First-principles data

Task: estimate the WC result for CdMn2O4 (Fddd) (remark: doubtful).
Answer: reciprocal of the direction-averaged inverse hole effective mass 1.756 m₀

Q: What does DFT (PBE) give for Cs2Ge2Cl3Br3 (P-4m2)?
A: The reciprocal of the direction-averaged inverse hole effective mass is 0.094 m₀.

Task: estimate the rev-vdW-DF2 result for Sn4SSe3 (Pm).
Answer: reciprocal of the direction-averaged inverse hole effective mass 0.331 m₀

Q: What does GFN1-xTB (tight binding) give for a freestanding sheet of W2SSe3 (uniaxial ΔL/L0 = +2% along the in-plane direction orthogonal to a shortest lattice vector)?
A: The reciprocal of the direction-averaged inverse hole effective mass is 0.772 m₀, the E(ε) − E(0) is 3.950 meV per atom and the uniaxial stress (tension positive) is 2.010 N/m.